formula, space group, system, method, remark, result
cubic boron nitride, -, "interstitial H neighboring O on the N site (H_i–O_N), charge +1, spin 1/2, about C3v symmetry, nucleus: B with 1 H at 1.22 Å and 3 N at 1.51 Å, 1.22 Å from the atom with the most spin", DD-PBE0 on HSE06 geometries, this charge is never the stable one, ¹¹B Fermi contact term A_iso 63.9 MHz; A_dip(¹¹B) (A∥ = A_iso + 2A_dip) 41.0 MHz; CQ(¹¹B) 0.24 MHz; spin-up minus spin-down electron count in the atom's Voronoi cell 0.262 electrons
B1 magnesium monoxide, -, "F on the O site neighboring B on the Mg site (F_O–B_Mg), charge -1, spin 1/2, about Cs symmetry, nucleus: B with 1 O at 1.41 Å and 3 Mg at 2.25 to 2.50 Å, part of the defect and with the most spin", r2SCAN on HSE06 geometries, in a test radical the isotropic part was over 25% off the all-electron value, ¹¹B Fermi contact term A_iso 274 MHz; A_dip(¹¹B) (A∥ = A_iso + 2A_dip) 44.3 MHz
wurtzite aluminium nitride, -, "C on the N site neighboring B on the Al site (C_N–B_Al), charge +2, spin 1/2, about Cs symmetry, nucleus: B with 2 N at 1.50 to 1.51 Å and 1 C at 1.54 Å, part of the defect, 1.54 Å from the atom with the most spin", r2SCAN on HSE06 geometries, in a test radical the isotropic part was over 25% off the all-electron value, ¹¹B Fermi contact term A_iso -24.9 MHz; A_dip(¹¹B) (A∥ = A_iso + 2A_dip) 1.89 MHz
Si2N2O, Cmc21, "B on Si's site next to N on O's site, charge -1, spin 1/2, about C1 symmetry, nucleus: B with 4 N at 1.51 to 1.60 Å, part of the defect, 1.51 Å from the atom with the most spin", HSE, in a test radical the isotropic part was over 25% off the all-electron value, ¹¹B Fermi contact term A_iso -23.1 MHz; A_dip(¹¹B) (A∥ = A_iso + 2A_dip) 3.02 MHz
low quartz (silicon(IV) oxide), -, "interstitial Na neighboring B on the Si site (Na_i–B_Si), charge -1, spin 1/2, about C1 symmetry, nucleus: B with 4 O at 1.44 to 1.51 Å, part of the defect, 5.3 Å from the atom with the most spin", PBEsol on HSE06 geometries, this charge is never the stable one, ¹¹B Fermi contact term A_iso 0.22 MHz; A_dip(¹¹B) (A∥ = A_iso + 2A_dip) 0.14 MHz; CQ(¹¹B) -0.68 MHz; spin-up minus spin-down electron count in the atom's Voronoi cell 0.000 electrons